amorphous Ga-Zn mixed oxide with a molar Ga-to-Zn ratio of 2:1, H atom (of a hydroxyl; nearest O at 0.994 and 1.66 Å; its O has Ga at 1.86 Å (which has 5 O), Ga at 1.93 Å (5 O)) at interstitial H (charge -1; as a hydroxyl; nearest metals Ga at 2.4 Å, Ga at 2.4 Å, Ga at 2.7 Å, Zn at 2.8 Å and Ga at 3.1 Å) by r²SCAN (remark: such values missed their lab check, which had only other elements; a learned potential made the glass; metals trap two of the electrons; includes a lasting rearrangement of the glass) => quadrupole coupling C_Q of ²H 0.203 MHz, field-gradient asymmetry η 0.10